Calculated properties

[transition-state theory on HSE06-D3(BJ)//r²SCAN+rVV10] amorphous Al2O3 with 7.2 OH per nm², bis(acetylacetonato)dioxomolybdenum adsorbed on a full inhibitor layer of aniline (bound by aniline + OH* → C6H6N* + H2O; 4.5 per nm²), 1.11 nm² cell, gas at 10 Pa (remark: not checked against measurements; crowded by its periodic images; one patch of a glass that a learned potential made; the slab has a lower form; with estimated vibrations): log10 of the equilibrium fractional coverage of the molecular (non-dissociated) precursor state at 250 °C, ignoring its reactions = -6.8
[transition-state theory on r²SCAN+rVV10] amorphous Si₃N₄ surface with 4.3 F atoms and 4.3 NH groups per nm², (1-ethyl-1,4-cyclohexadiene)(ethylbenzene)ruthenium adsorbed, A = 1.16 nm², P = 10 Pa (remark: not checked against measurements; crowded by its periodic images; one patch of a glass that a learned potential made; the slab has a lower form): log10 of the equilibrium fractional coverage of the molecular (non-dissociated) precursor state at 250 °C, ignoring its reactions = -6.0
[transition-state theory on rev-vdW-DF2//r²SCAN+rVV10] clean TiN(100), (1,3-cyclohexadiene)(p-cymene)ruthenium adsorbed on a full inhibitor layer of acetylacetone (enol) (bound by Hacac → C5H7O2* + ½ H2; 3.4 per nm²), less one molecule per cell,, A = 1.78 nm², P = 10 Pa (remark: not checked against measurements; its electronic state is in doubt; with estimated vibrations): log10 of the equilibrium fractional coverage of the molecular (non-dissociated) precursor state at 250 °C, ignoring its reactions = -10.8
[transition-state theory on r²SCAN+rVV10] clean (110) facet of W, H2O adsorbed on a full inhibitor layer of 1,3-dimethylimidazol-2-ylidene (bound by IMe → C5H7N2* + ½ H2; 3.4 per nm²), A = 1.48 nm², P = 10 Pa (remark: this method missed its lab check on layers' densities and losses): log10 of the equilibrium fractional coverage of the molecular (non-dissociated) precursor state at 250 °C, ignoring its reactions = -7.3
[transition-state theory on optB88-vdW//r²SCAN+rVV10] Ru(0001)-(1×1)-H with H in fcc sites, bis(cyclopentadienyl)ruthenium adsorbed, A = 1.01 nm², P = 10 Pa (remark: not checked against measurements; another reaction may be faster): log10 of the equilibrium fractional coverage of the molecular (non-dissociated) precursor state at 250 °C, ignoring its reactions = -6.4
[transition-state theory on optB88-vdW//r²SCAN+rVV10] a-HfO₂ (6.7 OH/nm²) after the reaction O-H* + Mo(NtBu)2(NMe2)2 → O-Mo(NtBu)2(NMe2)* + HNMe2, H2 adsorbed, A = 2.39 nm², P = 10 Pa (remark: not checked against measurements; one patch of a glass that a learned potential made; the reference surface relaxed to a lower form): log10 of the equilibrium fractional coverage of the molecular (non-dissociated) precursor state at 250 °C, ignoring its reactions = -7.4
[transition-state theory on rev-vdW-DF2//r²SCAN+rVV10] bare Co(0001), bis(ethylcyclopentadienyl)ruthenium adsorbed on a full inhibitor layer of butylphosphonic acid (bound by BuPO3H2 → PC4H10O3* + ½ H2; 5.4 per nm²), less one molecule per cell,, 1.47 nm² cell, gas at 10 Pa (remark: not checked against measurements; with estimated vibrations): log10 of the equilibrium fractional coverage of the molecular (non-dissociated) precursor state at 250 °C, ignoring its reactions = -8.6
[transition-state theory on r²SCAN+rVV10] amorphous SiO₂ with 4.1 OH/nm², Si(NCO)4 adsorbed on a full inhibitor layer of (dimethylamino)trimethylsilane (bound by SiMe3(NMe2) + H* → SiC3H9* + C2H7N; 2.8 per nm²), less one molecule per cell,, A = 1.45 nm², P = 10 Pa (remark: not checked against measurements; one patch of a glass that a learned potential made; the slab has a lower form; with estimated vibrations): log10 of the equilibrium fractional coverage of the molecular (non-dissociated) precursor state at 250 °C, ignoring its reactions = -5.8
[transition-state theory on optB88-vdW//r²SCAN+rVV10] clean (111) facet of Cu, dicobalt hexacarbonyl tert-butylacetylene adsorbed on a full inhibitor layer of aniline (bound by aniline → C6H6N* + ½ H2; 5.4 per nm²), A = 1.48 nm², P = 10 Pa (remark: not checked against measurements; with estimated vibrations): log10 of the equilibrium fractional coverage of the molecular (non-dissociated) precursor state at 250 °C, ignoring its reactions = -7.4
[transition-state theory on ωB97M-V//r²SCAN+rVV10] amorphous WO3 with 4.1 OH per nm² (a model of tungsten's native oxide), carrying the product of O-H* + Ru(dmbd)(CO)3 → O-Ru(CO)3(dmbd·H)*, H2 adsorbed, 1.46 nm² cell, gas at 10 Pa (remark: not checked against measurements; one patch of a glass that a learned potential made): log10 of the equilibrium fractional coverage of the molecular (non-dissociated) precursor state at 250 °C, ignoring its reactions = -7.7
[transition-state theory on r²SCAN+rVV10] amorphous Ta2O5 with 4.7 OH per nm², carrying the product of O-H* + Ru(EtCp)(dmpd) → O-Ru(EtCp)* + Hdmpd, H2 adsorbed, 1.27 nm² cell, gas at 10 Pa (remark: not checked against measurements; a bond of the adsorbed molecule is much longer than in the gas; one patch of a glass that a learned potential made; the precursor's own reaction is doubtful; the slab has a lower form): log10 of the equilibrium fractional coverage of the molecular (non-dissociated) precursor state at 250 °C, ignoring its reactions = -6.2
[transition-state theory on HSE06-D3(BJ)//r²SCAN+rVV10] wurtzite CoO(0001) with 5.7 bridging OH per nm² (a model of cobalt's native oxide), carrying the product of MoO2Cl2 → MoO2Cl* + Cl*, H2 adsorbed, A = 1.40 nm², P = 10 Pa (remark: not checked against measurements): log10 of the equilibrium fractional coverage of the molecular (non-dissociated) precursor state at 250 °C, ignoring its reactions = -9.8
[transition-state theory on r²SCAN+rVV10] hydroxylated wurtzite ZnO(0001), with 5.6 bridging OH per nm², MoO2Cl2 adsorbed on a full inhibitor layer of aniline (bound by aniline + OH* → C6H6N* + H2O; 4.9 per nm²), 1.44 nm² cell, gas at 10 Pa (remark: not checked against measurements; the polar slab has an unscreened field; with estimated vibrations): log10 of the equilibrium fractional coverage of the molecular (non-dissociated) precursor state at 400 °C, ignoring its reactions = -10.5
[transition-state theory on HSE06-D3(BJ)//r²SCAN+rVV10] hydroxylated monoclinic ZrO2(-111), with 4.5 bridging OH per nm², tris(acetylacetonato)ruthenium adsorbed, 1.33 nm² cell, gas at 10 Pa (remark: not checked against measurements; a lower, reacted state exists): log10 of the equilibrium fractional coverage of the molecular (non-dissociated) precursor state at 250 °C, ignoring its reactions = -1.7
[transition-state theory on r²SCAN+rVV10] bare cubic TaN(100), distorted, H2O adsorbed on a full inhibitor layer of butylphosphonic acid (bound by BuPO3H2 → PC4H10O3* + ½ H2; 5.2 per nm²), A = 1.54 nm², P = 10 Pa (remark: this method missed its lab check on layers' densities and losses; the ideal slab's distortion is peculiar to this cell; the reference surface relaxed to a lower form): log10 of the equilibrium fractional coverage of the molecular (non-dissociated) precursor state at 250 °C, ignoring its reactions = -7.8
[transition-state theory on rev-vdW-DF2//r²SCAN+rVV10] native-oxide model for ruthenium consisting of a disordered RuO₂ layer on Ru(0001) with 3.8 OH per square nanometre, tetrakis(dimethylamido)hafnium adsorbed on a full inhibitor layer of pyridine (bound by pyridine → pyridine*; 1.9 per nm²), A = 1.57 nm², P = 10 Pa (remark: not checked against measurements; its electronic state is in doubt; one patch of a glass that a learned potential made; the reference layer relaxed to a lower form; with estimated vibrations): log10 of the equilibrium fractional coverage of the molecular (non-dissociated) precursor state at 250 °C, ignoring its reactions = -7.3
[transition-state theory on optB88-vdW//r²SCAN+rVV10] bare Ir(111), MoO2Cl2 adsorbed on a full inhibitor layer of aniline (bound by aniline → aniline*; 1.3 per nm²), less one molecule per cell,, 1.59 nm² cell, gas at 10 Pa (remark: not checked against measurements; a better pose may have been missed; with estimated vibrations): log10 of the equilibrium fractional coverage of the molecular (non-dissociated) precursor state at 400 °C, ignoring its reactions = 0.0
[transition-state theory on r²SCAN+rVV10] model native oxide of Mo: a-MoO₃, 4.1 OH nm⁻², tricarbonyl(trimethylenemethane)ruthenium adsorbed on a full inhibitor layer of pyridine (bound by pyridine → C5H4N* + H*; 2.0 per nm²), A = 1.46 nm², P = 10 Pa (remark: not checked against measurements; a structure isn't fully relaxed; one patch of a glass that a learned potential made; with estimated vibrations): log10 of the equilibrium fractional coverage of the molecular (non-dissociated) precursor state at 250 °C, ignoring its reactions = -5.9
[transition-state theory on rev-vdW-DF2//r²SCAN+rVV10] dimerized Si(100)-(2×1) surface saturated with one H atom per dimer atom, bis(cyclopentadienyl)nickel adsorbed, A = 1.18 nm², P = 10 Pa (remark: not checked against measurements): log10 of the equilibrium fractional coverage of the molecular (non-dissociated) precursor state at 250 °C, ignoring its reactions = -8.2
[transition-state theory on r²SCAN+rVV10] Si₀.₅Ge₀.₅(100) with OH on each dimer's Si and H on its Ge, on alternate sides of the row, MoO2Cl2 adsorbed on a full inhibitor layer of (dimethylamino)trimethylsilane (bound by SiMe3(NMe2) + H* → SiC3H9* + C2H7N; 3.3 per nm²), A = 1.22 nm², P = 10 Pa (remark: not checked against measurements; one random arrangement of the alloy; with estimated vibrations): log10 of the equilibrium fractional coverage of the molecular (non-dissociated) precursor state at 400 °C, ignoring its reactions = -10.2